First-principles data

| Formula | Symmetry | Case | Theory | Result |
|---|---|---|---|---|
| Sr2MnAs2 | Ibam, No. 72 | - | r²SCAN+rVV10 | Mn–As nearest-neighbor distance 2.56 angstrom; Sr–As nearest-neighbor distance 3.15 angstrom |
| La2ZrO5 | Pnma, No. 62 | electron transport | HSE06+SOC | Seebeck coefficient α for a doping density of 1e+18/cm³ at room temperature -639 uV/K; Seebeck coefficient α for a doping density of 1e+19/cm³ at room temperature -442 uV/K; Seebeck coefficient α for a doping density of 1e+20/cm³ at room temperature -254 uV/K; Seebeck coefficient α for a doping density of 1e+21/cm³ at room temperature -85 uV/K |